According to r²SCAN, AgSc2AsSe2 (I-4m2) has a lattice parameter a of 4.318 Å, a unit-cell edge length c of 17.87 Å, a mass per unit volume of 4.292 g/cm^3, a mean NN distance of 2.600 Å and an average distance between As and its 4 nearest neighbours of 2.638 Å.
According to r²SCAN, monoclinic Cs<sub>5</sub>K<sub>3</sub>S<sub>2</sub>Se<sub>2</sub> (No. 8) (-2.4% axial strain in the [100] direction) has a lattice parameter a of 18.43 Å, a b-axis lattice constant of 5.772 Å, a unit-cell edge length c of 9.924 Å, a mass per unit volume of 3.205 g/cm^3, a mean NN distance of 3.377 Å and a minimum distance from S to its nearest neighbors of 3.251 Å.
According to HSEsol, rhombohedral Li<sub>4</sub>RaSb<sub>2</sub> (No. 166) (under biaxial strain of -0.5% in the (0001) plane) has a theoretical min. direct gap of 1.464 eV, an E<sub>strained</sub> − E<sub>unstrained</sub> of 0.305 meV per atom and an average of the two in-plane principal stresses (tension taken as positive) of -0.409 GPa.
According to SCAN+rVV10, rhombohedral PbHg<sub>2</sub>ZnS<sub>4</sub> (No. 160) has a theoretical min. direct gap of 0.611 eV.
According to PBEsol, monoclinic CsKGe<sub>2</sub>F<sub>6</sub> (No. 6) has a Hill shear modulus of 5.96 GPa, an E<sub>VRH</sub> of 15.69 GPa, a highest phonon frequency at q = 0 for the cell used in the calculation of 540.4 cm^-1, an enthalpy of mixing ΔH<sub>mix</sub> from the P21/m end members KGeF<sub>3</sub> and CsGeF<sub>3</sub> of 10.32 meV per atom, a Poisson's ratio from the Hill-averaged bulk and shear moduli of 0.317 and a polycrystalline longitudinal elastic wave velocity v<sub>l</sub> of 2.500 km s⁻¹.
At the PET-MAD-S 1.6 (machine-learned potential) level, trigonal SrBi<sub>2</sub>O<sub>6</sub> (No. 162) (+4.5% (10-10) biaxial strain, out-of-plane dimension fixed) shows a lowest Γ-point phonon frequency excluding acoustic modes (imaginary reported as negative) of 79.36 cm^-1.
At the PBEsol level, rhombohedral Cs<sub>2</sub>SrSe<sub>2</sub>O<sub>8</sub> (No. 166) shows a Hill shear modulus of 12.75 GPa, an E<sub>VRH</sub> of 33.84 GPa, a stiffness matrix element C11 of 51.66 GPa, a stiffness matrix element C12 of 34.01 GPa, a stiffness matrix element C13 of 19.28 GPa and a stiffness matrix element C33 of 48.40 GPa.
According to PET-MAD-S 1.6 (machine-learned potential), LaAuGa2Al4 (P4/mmm) has a formation energy per atom of -0.54 eV atom⁻¹.